KTi2Br6 (C2/m, #12) was studied in r²SCAN+U+rVV10, where its electric field gradient Vzz at K equals -1.32 ×10²¹ V/m², its asymmetry parameter η of the K EFG tensor equals 0.21, its K quadrupolar coupling constant CQ (absolute value) equals 1.93 MHz, its highest K NQR frequency equals 0.970 MHz, its electric field gradient Vzz at Ti equals 4.99 ×10²¹ V/m² and its asymmetry parameter η of the Ti EFG tensor equals 0.65.
La6CO2N2 (C2/m, #12) was studied in r²SCAN, where its electric field gradient Vzz at C equals 0.31 ×10²¹ V/m², its asymmetry parameter η of the C EFG tensor equals 0.48, its electric field gradient Vzz at O equals -0.36 ×10²¹ V/m², its asymmetry parameter η of the O EFG tensor equals 0.25, its O quadrupolar coupling constant CQ (absolute value) equals 0.221 MHz and its highest O NQR frequency equals 0.066 MHz.